We ran hybrid DFT (HSE06) on a peroxide O-O bond arising from self-trapping of holes (net charge +2) in amorphous In-Ga-Zn-O with [In]:[Ga]:[Zn] = 1:3:2 (within a few angstroms of one oxygen site at the valence band top, originally bonded to gallium at 1.84 and 1.86 Å and zinc at 1.97 Å, Fermi level at the conduction band bottom, relative to the film without the defect) (remark: a learned potential made the glass; not checked against measurements, and a related check on crystals missed; one site in one model) and found that its E_f (q = +2) is 4.07 eV.
When interstitial fluorine in amorphous Ga2O3 (site occupied as fluoride at defect charge -1, F shared by two Ga cations 1.96 and 2.24 Å away, electron chemical potential at the CBM, ½F2 reference state) is calculated with HISS (remark: a learned potential made the glass; not checked against measurements; one site in one model), the E_f (q = -1) is -4.80 eV.
When CH3CH(CH3)NCHC adsorbed on Si-terminated NiSi2(111) is calculated with r²SCAN+rVV10//rev-vdW-DF2 (remark: the same calculation in rev-vdW-DF2 missed its lab check), the E_f [CH4(g)/NH3(g)/H2(g) reference] is 5.25 eV.
When adsorbed CCHCHCCHO on Ir(111) is calculated with r²SCAN+rVV10//rev-vdW-DF2 (remark: the same calculation in rev-vdW-DF2 missed its lab check), the E_f [CH4(g)/H2O(g)/H2(g) reference] is 5.71 eV.
We ran rev-vdW-DF2 on Mo(N(CH3)2)3 adsorbed on Si-terminated tetragonal MoSi2(112) precovered with 15.7 Si per nm² (simulation cell of 1.65 nm² in the surface plane) (remark: this method missed its lab check on clean surfaces; the surface itself rearranges; an adsorbed state may be short-lived; the search may have missed a lower arrangement of the layer; the layer is metastable) and found that its formation energy w.r.t. Mo(s) + CH4(g) + NH3(g) + H2(g) is 4.55 eV and its adsorption energy relative to that on the clean surface (positive = destabilized) is 1.54 eV.
When Ru–(cyclic CCHCHCHCHCH) fragment on the Ru(0001) surface is calculated with RPBE//rev-vdW-DF2 (remark: the same calculation in rev-vdW-DF2 missed its lab check), the E_form (ref. Ru(s), CH4(g), H2(g)) is 8.31 eV.
We ran r²SCAN+rVV10//rev-vdW-DF2 on cyclo[CH(O)CHCHCHCHCH] adsorbed on Mo(111) (remark: the same calculation in rev-vdW-DF2 missed its lab check) and found that its E_f [H2O(g)/CH4(g)/H2(g) reference] is 4.77 eV.
When Nb(CH3)3 adsorbed on Si-terminated NbSi2(10-12) is calculated with RPBE//rev-vdW-DF2 (remark: the same calculation in rev-vdW-DF2 missed its lab check; the surface itself rearranges), the E_form (ref. Nb(s), CH4(g), H2(g)) is 2.45 eV.